First-principles data

CsAuC8 (Pmmm) by r2SCAN+rVV10 → calculated density 4.91 g/cm³, energy relative to the most stable decomposition products 79 meV per atom, cohesion energy 6.63 eV per atom, DOS at the Fermi level 0.04 per eV per atom
YAsO4 (Cmcm) by DFT-r2SCAN → calculated density 4.36 g/cm³, energy relative to the most stable decomposition products 104 meV per atom, cohesion energy 5.54 eV per atom; vs observed: YAsO4 (chernovite, I41/amd): density 4.866 g/cm³ (single crystal, calculated from X-ray cell)
In2SeS2 (R-3m) by r2SCAN+rVV10 → calculated density 5.31 g/cm³, energy relative to the most stable decomposition products 32 meV per atom, cohesion energy 3.54 eV per atom
L12 LuAl3 by DFT-r2SCAN → calculated density 5.91 g/cm³, energy relative to the most stable decomposition products -42 meV per atom, cohesion energy 4.23 eV per atom, DOS at the Fermi level 0.28 per eV per atom
Fe12Al4C3 (Im-3m) by DFT-r2SCAN → calculated density 6.31 g/cm³, energy relative to the most stable decomposition products 136 meV per atom, cohesion energy 4.93 eV per atom, DOS at the Fermi level 0.45 per eV per atom
VTe2 (P-3m1) by r2SCAN+rVV10 → calculated density 6.57 g/cm³, energy relative to the most stable decomposition products 105 meV per atom, cohesion energy 3.73 eV per atom, DOS at the Fermi level 0.57 per eV per atom
Ti4Co7Si4 (P-4m2) by DFT-r2SCAN → calculated density 6.55 g/cm³, energy relative to the most stable decomposition products 29 meV per atom, cohesion energy 5.37 eV per atom, DOS at the Fermi level 0.31 per eV per atom
Mn9CoAl10 (P4/m) by DFT-r2SCAN → calculated density 4.99 g/cm³, energy relative to the most stable decomposition products 28 meV per atom, cohesion energy 3.81 eV per atom, DOS at the Fermi level 0.46 per eV per atom
Ti5TaAlSnO (Pmn21) by DFT-r2SCAN → calculated density 6.84 g/cm³, energy relative to the most stable decomposition products 61 meV per atom
Ca6CoCr5O24 (I-4m2) by r2SCAN+U → calculated density 3.20 g/cm³, energy relative to the most stable decomposition products 63 meV per atom
Ba4Sr5Mn8TiO27 (R3m) by DFT-r2SCAN → calculated density 5.47 g/cm³, energy relative to the most stable decomposition products 54 meV per atom, cohesion energy 5.43 eV per atom
HfW2C3 (P63/mmc) by DFT-r2SCAN → calculated density 14.75 g/cm³, energy relative to the most stable decomposition products 41 meV per atom, cohesion energy 7.96 eV per atom, DOS at the Fermi level 0.09 per eV per atom